Calculated properties

compound & space group & functional & volume per atom [Å³ per atom] \\
\hline
Rb$_2$SrZn$_2$Se$_4$ & C2/m, #12 & DFT-PBEsol & 29 \\
Zr3Pt2Se10 & C2/m & r²SCAN+D3(BJ) & 24 \\